Calculated properties

According to GGA-PBEsol, a neutral Se-site vacancy (V(Se)) (next to 2 Cd and 2 Zn) in cadmium mercury zinc selenide (Cd2HgZn3Se6) in Cm (36-atom simulation cell, with respect to the elemental phases) has a ΔEf of 2.56 eV.

According to r²SCAN, a neutral Sb-site vacancy (V(Sb)) (next to 4 Ga) in ordered Ga0.8Al0.2As0.4Sb0.6 in Cm (30-atom simulation cell, with respect to the elemental phases) has a ΔEf of 3.26 eV.

According to MS-B86bl, a neutral Zn-site vacancy (V(Zn)) (next to 4 S) in CdZn2S2Se in R3m (24-atom simulation cell, with respect to the elemental phases) (remark: doubtful: the cell isn't fully relaxed) has a ΔEf of 3.60 eV.

According to r²SCAN, a neutral Ni-on-Cu antisite in CoNi3CuAl5 in P4mm (40-atom cell, from the pure elements) has a ΔEf of -0.81 eV.

At the PET-OMat-S (machine-learned potential) level, a neutral Zr-site vacancy (V(Zr)) (next to 8 Rh) in Zr-Ru-Rh compound Zr3RuRh2 in P4/mmm (24-atom simulation cell, with respect to the elemental phases) shows a ΔEf of 1.96 eV.

According to HSE, a neutral Si-on-Mo antisite (Si(Mo)) in MoSi2O6 in C2/c (36-atom simulation cell, with respect to the elemental phases) (remark: doubtful: it includes the strain energy of another functional's geometry) has a ΔEf of -2.09 eV.

According to r²SCAN, a neutral Sn-on-Se antisite (Sn(Se)) in AgSn2TeSe3 in R-3m (28-atom simulation cell, with respect to the elemental phases) has a ΔEf of 1.07 eV.

According to HSE, a neutral Pt-on-Zr antisite (Pt(Zr)) in zirconium platinum arsenide (ZrPt5As) in P4/mmm (28-atom simulation cell, with respect to the elemental phases) (remark: doubtful: it includes the strain energy of another functional's geometry) has a ΔEf of 4.26 eV.

At the SOGGA11 level, a neutral Co-on-Ni antisite (Co(Ni)) (site 1 of 2) in Co-Ni-Ga compound Co5Ni2Ga in Amm2 (32-atom simulation cell, with respect to the elemental phases) (remark: doubtful: it includes the strain energy of another functional's geometry) shows a ΔEf of 0.12 eV.

According to HSE, a neutral Pd-site vacancy (V(Pd)) (site 4 of 4) in Zr-Pd-Cu compound Zr2Pd9Cu in P4/mmm (24-atom simulation cell, with respect to the elemental phases) (remark: doubtful: it includes the strain energy of another functional's geometry) has a ΔEf of 1.88 eV.

According to DFT-LDA, a neutral B-on-Ga antisite (site 1 of 2) in GaBP2 in P3m1 (32-atom cell, from the pure elements) (remark: doubtful: it includes the strain energy of another functional's geometry) has a ΔEf of 0.00 eV.

At the GAM level, a neutral Pd-site vacancy (V(Pd)) (site 1 of 5) in scandium palladium antimonide (Sc3Pd12Sb) in P4/mmm (32-atom simulation cell, with respect to the elemental phases) (remark: doubtful: it includes the strain energy of another functional's geometry) shows a ΔEf of 2.08 eV.

At the r²SCAN level, a neutral Sn-on-Cd antisite (Sn(Cd)) in ilmenite CdSnO3 in R-3 (40-atom simulation cell, with respect to the elemental phases) shows a ΔEf of 1.07 eV.

According to SCAN+rVV10, a neutral Ag-on-Cu antisite (Ag(Cu)) in silver copper bismuth fluoride (AgCu2BiF8) in I422 (24-atom simulation cell, with respect to the elemental phases) (remark: doubtful: it includes the strain energy of another functional's geometry) has a ΔEf of 2.50 eV.

At the r2SCAN+SOC level, a neutral Zr-site vacancy (V(Zr)) (site 1 of 5) in hafnium zirconium niobium nitride (HfZr5NbN7) in R3m (42-atom simulation cell, with respect to the elemental phases) (remark: doubtful: it includes the strain energy of another functional's geometry) shows a ΔEf of 2.03 eV.

According to GGA-PBEsol, a neutral Sb-site vacancy (V(Sb)) in calcium zinc antimonide (Ca5Zn2Sb) in Fmmm (32-atom simulation cell, with respect to the elemental phases) has a ΔEf of 2.92 eV.